{"formula": "Be-doped wurtzite ZnO with Be on 25% of cation sites", "case": "(0001) film at 0% biaxial strain, one quasi-random Zn36Be12O48 cell", "xc": "DFT (LDA)", "remark": "not checked against measurements", "kt² [%]": 5.5}